* PtGeO4 (P2/m): hybrid HSE06, quasi-harmonic to first order mean linear thermal expansion at 300 K by HSE06 3.3 10⁻⁶/K, mean linear thermal expansion from 300 to 1000 K by HSE06 4.8 10⁻⁶/K, mean Grüneisen parameter at 300 K by HSE06 0.94, thermal pressure coefficient at 300 K by HSE06 2.65 MPa/K
* Cr4CN3 (P-6m2): r2SCAN energy of formation -0.39 eV/atom
* TaRhGe (F-43m), temperature: 300, grain: 20: r2SCAN+rVV10 lattice thermal conductivity along c at 300 K by the Boltzmann equation in r2SCAN 30.16 W/(m K)
* BaGa2Si4(133) (Fddd): r2SCAN work function 3.94 eV
* BaZnPF (P4/nmm): HSE06 theoretical least direct gap 1.24 eV, density 5.11 g/cm³, energy above competing phases -8 meV/atom
* WC-type zirconium monosulfide: r2SCAN density 5.72 g/cm³, energy above competing phases -196 meV/atom, cohesive energy 6.18 eV/atom, states at Fermi level 0.07 per eV per atom
* ZrTeSe2 (P2_1/c): HSE06 with spin-orbit coupling where it matters, over all directions mean electron mass 0.28 m_e
* ZrF4·3H2O (P-1): HSE06 theoretical band gap 7.64 eV
* Fe3Be2Si3(112) (P4/mmm), nonmagnetic calculation: PBEsol surface energy 2.53 J/m2
* Mn4Ni3As4 (P-43m), (221) surface: r2SCAN surface energy 1.34 J/m2
* MgNiP2O7 (P1): r2SCAN+U (remark: the magnetic order is undecided) largest atomic moment 1.73 μB, magnetisation 0.07 T, lead of parallel spins over the best other order 0.0 meV per magnetic atom
* AgBi5Te2 (R3m): r2SCAN+rVV10 density 8.99 g/cm³, energy above competing phases 43 meV/atom, cohesive energy 2.69 eV/atom, states at Fermi level 0.103 per eV per atom
* Ca7LaPt2 (C2): r2SCAN, for the best-conducting or the mean polarisation (remark: above a zero of ε1 at 0.19 eV that is too damped to count) energy of the lowest plasmon for the best-conducting or the mean polarisation 7.17 eV
* Rb3KGa4O8 (P2_12_12_1), temperature: 200: r2SCAN+rVV10 mean lattice thermal conductivity with one isotope of each element at 200 K by the Boltzmann equation in r2SCAN 1.24 W/(m K), share of the heat-carrying phonons' scattering that is by four-phonon collisions at 200 K by the Boltzmann equation in r2SCAN 21.2 %, free path beyond which half of the heat is carried at 200 K by the Boltzmann equation in r2SCAN 28.8 nm
* magnesium orthotellurate (Mg3TeO6) (R3): r2SCAN energy of formation -2.36 eV/atom
* CsTlBa2V2O8(20-1) (P2_1): r2SCAN surface energy 0.46 J/m2
* Cs6Rb2HfSnO8 (Pc): r2SCAN bulk modulus 30 GPa
* Bi6O6TeBr4 (Amm2): Meep, on r2SCAN with the gap of HSE06 wire-grid extinction ratio at 248 nm 43.1 dB, wire-grid transmittance at 248 nm 37 %
* Ba6Mn5O15 (R32): r2SCAN+U largest atomic moment 4.18 μB, magnetisation 0.00 T, lead of parallel spins over the best other order -67 meV per magnetic atom
* PtSeS (F-43m): HSE06 volume 22.3 Å³/atom
* Nb3Mo3AlSi (R3): r2SCAN shear modulus 112 GPa, Young's modulus 286 GPa
* wurtzite beryllium monoxide (P6_3mc), temperature: 300, grain: 20: r2SCAN lattice thermal conductivity in its best direction at 300 K by the Boltzmann equation in r2SCAN 380.71 W/(m K), mean lattice thermal conductivity with one isotope of each element at 300 K by the Boltzmann equation in r2SCAN 386.50 W/(m K), share of the heat-carrying phonons' scattering that is by four-phonon collisions at 300 K by the Boltzmann equation in r2SCAN 5.1 %, free path beyond which half of the heat is carried at 300 K by the Boltzmann equation in r2SCAN 103.2 nm, lattice thermal conductivity along a at 300 K by the Boltzmann equation in r2SCAN 380.71 W/(m K), lattice thermal conductivity along b at 300 K by the Boltzmann equation in r2SCAN 380.71 W/(m K); vs measured: thermal conductivity 370 W/(m K) (bromellite, in the basal plane)
* Mg2TeSe (P3m1): r2SCAN+rVV10 with independent particles and HSE06's gap, where absorption reaches 1 per μm (remark: 0.49 eV above the gap) photon energy at which absorption reaches 1 per μm 3.15 eV
* GaAl2As3 (P63mc): HSE06 with spin-orbit coupling where it matters, over all directions mean electron mass 0.13 m_e